{"compound": "PbHg₄Se₅", "space_group": "Imm2", "method": "vdW-DF2", "computed band gap [eV]": 0.68}